Calculated properties

Crystal & Symmetry & Case & Functional & Remark & Result \\
\hline
Ir$_8$Te$_5$S$_7$ & P1, triclinic & - & PBEsol & - & formation energy -0.14 eV/atom \\
TaNb$_2$W$_2$Si$_{10}$(010) surface & Fmmm, orthorhombic & 8.0 Å slab & PBEsol & - & surface energy 2.35 J/m2 \\
CsGaBiH(11$\bar{2}$0) surface & P3m1, trigonal & 11.3 Å slab & HSE06 & doubtful: it includes the strain energy of another functional's geometry & surface energy 0.28 J/m2 \\
epsilon-Ti2N & P42/mnm & - & PBEsol & - & density of states within about 0.4 eV of the Fermi level 0.506 states/eV per atom \\